Within r²SCAN with spin-orbit coupling, cubic MgHg3Se4 (P-43m) is found to have a bandgap computed using r2SCAN with SOC of 0.23 eV.

Within r²SCAN with spin-orbit coupling, hexagonal Bi2Si3O9 (P6_3/m) is found to have a bandgap computed using r2SCAN with SOC of 4.14 eV.